compound & system & functional & remark & gallium-71 quadrupolar coupling C_Q [MHz] & EFG asymmetry parameter η \\
\hline
In-Ga-Zn oxide (amorphous, 2:2:1 metal atomic ratio) & Ga atom (bonded to 4 O; 3.61 Å from the defect) at interstitial H (charge -1; as H on metal; nearest metals In at 1.8 Å, In at 2.1 Å, Ga at 3.3 Å, Zn at 3.4 Å and In at 3.6 Å) & r2SCAN & such values missed their lab check; a learned potential made the glass; usually not the lowest form at this charge; the sign means little, as η is near 1 & -13.9 & 0.99 \\